First-principles data

crystal, space group, system, theory, theoretical smallest direct gap [eV]
Ag3AsSe3, "R3c, #161", -0.75% isotropic strain within the (0001) plane, HSE06@PBE, 1.885